reaction AlH2(SiH3)(g) + e⁻ → AlH(SiH3)⁺(g) + H(g) + 2e⁻
functional: r2SCAN-D4//ωB97X-D3(BJ)
remark: not checked against measurements
thermodynamic threshold energy at 0 K: 10.12 eV

gas-phase dissociative electron attachment e⁻ + SnMe3(dmae) → SnMe2(dmae)⁻ (rearranged) + CH3, dmae: 2-dimethylaminoethoxo
functional: PBE0-D3(BJ)//ωB97X-D3(BJ)
remark: not checked against measurements
thermodynamic threshold energy at 0 K: 1.02 eV

gas-phase dissociative ionization e⁻ + pyrimidine → C4H3N2 (SMILES [c]1cncnc1) + H⁺ + 2 e⁻
functional: r2SCAN-D4//ωB97X-D3(BJ)
thermodynamic threshold energy at 0 K: 18.22 eV

the gas-phase dissociative ionization e⁻ + SiF3(hfac) → SiF2(hfac)⁺ + F + 2 e⁻, hfac: hexafluoroacetylacetonato
functional: PBE0-D3(BJ)//ωB97X-D3(BJ)
remark: not checked against measurements
thermodynamic threshold energy at 0 K: 12.25 eV

the gas-phase dissociative ionization e⁻ + NbMe5 → NbMe4 + CH3⁺ + 2 e⁻
functional: r2SCAN-D4//ωB97X-D3(BJ)
remark: not checked against measurements
thermodynamic threshold energy at 0 K: 11.99 eV

electron-impact fragmentation of C2H5 gas into a rearranged CH3CH⁺ cation and the atomic anion H⁻, parent molecule: ethyl radical
functional: B2GP-PLYP-D3(BJ)//ωB97X-D3(BJ)
remark: not checked against measurements
thermodynamic threshold energy at 0 K: 11.29 eV

the gas-phase dissociative electron attachment e⁻ + Hf(OtBu)4 → Hf(OtBu)3 + OtBu⁻
functional: r2SCAN-D4//ωB97X-D3(BJ)
remark: not checked against measurements
thermodynamic threshold energy at 0 K: 3.30 eV

gas-phase electron-impact dissociative ionization LaCl2I + e⁻ → Cl⁺ + LaClI + 2e⁻
functional: ωB97M-V//ωB97X-D3(BJ)
remark: not checked against measurements
thermodynamic threshold energy at 0 K: 18.37 eV